First-principles data

r2SCAN run on Σ11 (995)/(-3 -3 13)[1-10] asymmetric tilt grain boundary in diamond-cubic Si finished: closest Si-Si contact distance = 2.29 Å